DFT results

We ran HISS on As replacing Ga in gallium monophosphide (GaP) (total magnetization (μB): 0 for q = 0, 1 for q = -1) (remark: from an extrapolated curve; such barriers missed their lab check, and real ones can be far lower) and found that its Marcus capture barrier (electron capture at charge 0) is 0.07 eV.

When an O atom (bonded to 1 In and 3 Zn at 1.89 to 2.16 Å) in a-In–Ga–Zn–O with cation ratio In:Ga:Zn = 5:1:6 (quenched structure 7, no defects) is calculated with LAK on r2SCAN geometries (remark: such values missed their lab check; a learned potential made the glass), the quadrupole coupling C_Q of ¹⁷O is -2.66 MHz.

When the aqueous-phase complexation reaction Ru(OH)₄(H₂O)₂ + C₅H₈O₂ ⇌ Ru(C₅H₇O₂)(OH)₃(H₂O) + 2 H₂O (ligand, in any protonation state: acetylacetonate) is calculated with ωB97M-V/C-PCM//B3LYP-D4 with no outer waters (remark: not checked against measurements, and ωB97M-V/SMD's mean absolute error on binding constants is 9.3 log units), the log10 of the equilibrium constant at 25 °C is 9.3.

When the Si–vacancy complex (Si(Hf)–V(O)) in monoclinic hafnium(IV) oxide (on O bonded to 3 Hf at 2.08 Å on average, magnetization 1 μB per cell at charge +1 and 0 μB per cell at charge 0, not the lowest-energy form at charge +1) is calculated with HISS (remark: one charge is never the lowest (negative U); this method missed its lab check), the transition level above valence band (+1/0) is 4.06 eV and the transition level below conduction band (+1/0) is 2.51 eV.

When a Cl atom (in Cl3Hf; bonded to Hf, and to In of the surface) of reacted HfCl4 (split into Cl3Hf (on In and O) and Cl (on In)) on hydroxylated bixbyite In2O3(111), with 3.4 bridging OH per nm² (coverage 0.56 per nm²) is calculated with HSE06 ΔSCF on r2SCAN+rVV10 geometries (remark: not checked against measurements; other products may be lower), the core-level Cl 2p3/2 binding-energy shift (relative to Cl bonded to Hf in gaseous HfCl4) is -3.46 eV.

When the gas-phase protolysis Ir(cod)Cp + HI → Ir(cod)I + CpH (cod: 1,5-cyclooctadiene) is calculated with r2SCAN-D4//ωB97X-D3(BJ) (remark: the same calculation in ωB97M-V missed its lab check on activation energies; the saddle lies below the separated products), the activation enthalpy at 298 K (from separated reactants, singlet path) is 56.5 kJ/mol.

We ran DD-PBE0 on HSE06 geometries on the B–N complex (B(C)–N(C)) in carbon (C) [Fd3̄m] (charge -1, spin 1/2, about Cs symmetry, nucleus: C with 4 C at 1.53 to 1.55 Å, 2.36 Å from the atom with the most spin, mean of 2 alike) and found that its isotropic ¹³C hyperfine coupling a is 36.4 MHz, its axial ¹³C hyperfine coupling b (A∥ = a + 2b) is 2.56 MHz and its net spin on the atom (in its Voronoi cell) is 0.027 electrons.

When the reaction Rh(hfac)(CO)2* + O* → Rh(CO)2* + CF3C(O)2CHC(CF3)O* on Rh(211) precovered with 5.6 O per nm² (1.78 nm² cell, hfac: hexafluoroacetylacetonate) is calculated with harmonic transition-state theory on RPBE//rev-vdW-DF2 (remark: the layer rearranges into a higher form than its reference, and a lower one may exist; the barrier may be too low, as DFT didn't follow the whole path; DFT didn't follow the whole path; may be too fast, as any rise to the separated fragments isn't counted), the log10 of the forward rate constant in s⁻¹ (200 °C, per site at unit coverages) is -6.8, the log10 of the forward rate constant in s⁻¹ (300 °C, per site at unit coverages) is -3.5 and the log10 of the forward rate constant in s⁻¹ (400 °C, per site at unit coverages) is -1.1.